## diffusion of self-interstitial Ni in the plane of the Σ3 (112)/[1-10] symmetric tilt GB in NiAl (CsCl prototype)
RPBE results
remark: not checked against measurements
segregation energy referenced to the identical defect in bulk NiAl (negative values favor segregation): -1.06 eV